DFT results

Formula  Space group  System  Theory  Surface energy [J/m²]
TiGeSi  C2/c  (001) slab, 10.9-Å-thick slab  DFT-r2SCAN  1.80